Simulation summary

crystal	case	functional	remark	molybdenum-fluorine distance in the transition-state geometry, for the bond that forms [angstrom]	nitrogen-hydrogen distance in the transition-state geometry, for the bond that forms [angstrom]	interatomic F-H distance in the activated complex (bond cleaved by the reaction) [angstrom]	r‡(N-Mo), shorter of two cleaved bonds [angstrom]	N-Mo distance at the transition state, a bond that the reaction breaks, longer of two [angstrom]	lower-bound estimate of the imaginary harmonic frequency at the transition state [cm⁻¹]
clean (001)-oriented β-Mo2N slab	etch step *Mo + *NH2 + HF(g) → *Mo-F + NH3(g) (HF turning NH2 into NH3; once the site has reacted with 2 HF), surface area of 1.44 nm² per cell	r2SCAN+rVV10	r2SCAN+rVV10's magnetism here may be an artefact; the surface is metastable, as it has a lower form	2.27	1.54	1.04	2.23	2.34	179